{"compound": "greenockite (cadmium sulphide)", "system": "C replacing S", "method": "HSE06", "dNN(C–Cd) at q = -1 [Å]": 2.20, "C displacement from the ideal lattice site, charge state -1 [Å]": 0.03, "dNN(C–Cd) at q = -2 [Å]": 2.14, "C displacement from the ideal lattice site, charge state -2 [Å]": 0.02}
{"compound": "wurtzite cadmium selenide", "space_group": "P63mc", "system": "C replacing Se", "method": "HSE06", "dNN(C–Cd) at q = -1 [Å]": 2.20, "C displacement from the ideal lattice site, charge state -1 [Å]": 0.03, "dNN(C–Cd) at q = -2 [Å]": 2.15, "C displacement from the ideal lattice site, charge state -2 [Å]": 0.01}